Simulation summary

1. clean SnO2(110) (rutile), reaction Sn* + HCOOH(g) → Sn(HCOO)* + H* (on O) at a top Sn atom (originally bonded to 5 O), 1.29 nm² surface cell: ωB97M-V//r2SCAN+rVV10 (remark: not checked against measurements; sensitive to the slab's thickness) reaction energy of the ligand's uptake -3.19 eV
2. organosilicate glass (SiCOH) with two methyl groups to three Si (modelled as Si27C18O45H54), reaction Si-O + NH3 → Si-NH2 + H-O of one molecule with one Si-O bond, at one 1.63 Å bond picked for a low product, with the attacked Si bonded to 3 O and 1 C, and the leaving O to 2 Si at an angle of 138° to the bond: r2SCAN+rVV10 (remark: the glass is a bond-switching model) ZPE correction to the energy of the reactant complex (relative to the isolated molecule and pristine glass) 0.14 eV, ΔZPE of reaction (vs. free molecule + bare glass) 0.08 eV